We ran harmonic transition-state theory on rev-vdW-DF2 on the reaction Ru(CH2CHCHCH2)(PhEt)* → Ru(PhEt)* + CH2CHCHCH2* on Ru(10-15) precovered with 11.8 H per nm² (1.69 nm² cell, PhEt: ethylbenzene) (remark: this method missed its lab check on clean surfaces' barriers; may be too fast, as any rise to the separated fragments isn't counted) and found that its log₁₀ of the reaction probability per gas-surface collision at 300 °C, without blocking by the layer is 0.0.